First-principles data

formula & symmetry & functional & density of states within about 0.2 eV of the Fermi energy [states/eV per atom] & average electron speed at the Fermi level [10⁵ m/s] \\
\hline
MoRu & P4/mmm, #123 & PW91 & 1.093 & 5.894 \\